Computed values

amorphous SiO$_{2}$ with a free OH surface concentration of 1.4 × 10¹⁴ cm⁻², one impact of a neutral 50 eV Ar atom, impact at θ$_{i}$ = 30°, aimed 1.65 Å off O lying 0.6 Å below the top and 1.90 Å off Si lying 1.2 Å below the top, slab held at 0 K, at the moment of strongest force on the projectile; RPBE on r2SCAN geometries (remark: not checked against measurements; one trajectory, not a mean; a learned potential made the glass); P.E. w.r.t. the resting slab and a non-interacting projectile 23.48 eV